Calculated properties

rev-vdW-DF2 gives the reaction Ru(C2H5)Cp(CO)2* → Ru(C2H5)(CO)2* + (Cp)* on Ru(0001) precovered with 7.5 NH per nm² (1.59 nm² cell) a length of the breaking Ru-C bond in the transition state of 3.25 Å, a magnitude of the imaginary frequency at the transition state in the rigid-slab approximation of 48 cm^-1, a q<sub>Bader</sub>(ads) at the TS of -1.35 e and a ZPVE correction to the forward barrier height of -0.15 eV.